DFT results

At the r2SCAN+rVV10//rev-vdW-DF2 level, the reaction Mo(NH2)(CO)5* → Mo(CO)5* + NH2* on Mo/N-terminated β-Mo2N(001) (remark: the same calculation in rev-vdW-DF2 missed its lab check) shows a reaction barrier measured from the adsorbed reactant of 1.21 eV.

At the RPBE//rev-vdW-DF2 level, the reaction NiCp2* → Ni(cyclo[CCHCHCHCH])(Cp)* + H* on Ni/Si-terminated NiSi(111) shows a reaction barrier measured from the adsorbed reactant of 1.13 eV and an apparent activation energy relative to the gas-phase reactant of 0.46 eV.

According to rev-vdW-DF2, detachment of acac from SiH in SiHOC(CH₃)(CHC(CH₃)(O))* on Mo(110), with both fragments remaining adsorbed (acac: acetylacetonate) (remark: this method missed its lab check) has a reaction barrier measured from the adsorbed reactant of 0.03 eV.

According to rev-vdW-DF2, the reaction Si(CH3)2(OH)* → Si(CH3)(OH)* + CH3* on Ru(0001) (remark: this method missed its lab check) has a reaction barrier measured from the adsorbed reactant of 0.25 eV.

According to r2SCAN+rVV10//rev-vdW-DF2, the reaction Ni(cyclo[C(CHCH3)CHCHCHCH])* → Ni* + cyclo[C(CHCH3)CHCHCHCH]* on Ni-terminated δ-Ni2Si(100) (axes b < a < c) (remark: the same calculation in rev-vdW-DF2 missed its lab check) has a reaction barrier measured from the adsorbed reactant of 1.02 eV.

At the RPBE//rev-vdW-DF2 level, CH₃CH(CH₂)CH₃ ligand loss from Al(CH₃CH(CH₂)CH₃)Br* to give AlBr* and CH₃CH(CH₂)CH₃* on the Al-terminated γ-TiAl(110) surface shows a reaction barrier measured from the adsorbed reactant of 0.44 eV.

According to optB88-vdW//rev-vdW-DF2, CH₃* → CH₂* + H* on the Si-terminated NbSi₂(10-12) surface (remark: the same calculation in rev-vdW-DF2 missed its lab check; the barrier may be too low, as DFT didn't follow the whole path) has a reaction barrier measured from the adsorbed reactant of 0.94 eV.

At the rev-vdW-DF2 level, the reaction star-C4* → CCC* + C* on Ru/Si-terminated CsCl-type RuSi(110) (star-C4: three bare carbon atoms around a fourth) (remark: this method missed its lab check) shows a reaction barrier measured from the adsorbed reactant of 1.22 eV.

At the RPBE//rev-vdW-DF2 level, the reaction CHCHCCHCHC* → CHCCHCHC* + CH* on Co(0001) shows a reaction barrier measured from the adsorbed reactant of 0.92 eV.

According to RPBE//rev-vdW-DF2, the reaction MoOI4* → MoOI3* + I* on Si-terminated tetragonal MoSi2(112) (remark: the surface itself rearranges) has a reaction barrier measured from the adsorbed reactant of 0.25 eV.

At the rev-vdW-DF2 level, the reaction CCH2CH2C* → CCH2CHC* + H* on Ir(111) (remark: this method missed its lab check) shows a reaction barrier measured from the adsorbed reactant of 0.99 eV.

According to RPBE//rev-vdW-DF2, the breakup of surface-bound SiClOC(CH₃)(CHC(CH₃)(O)) into surface-bound acac and SiCl fragments on the PtSi(011) slab terminated by silicon (bulk cell edges b < a < c) (acac: acetylacetonate) (remark: the barrier may be too low, as DFT didn't follow the whole path) has a reaction barrier measured from the adsorbed reactant of 1.19 eV.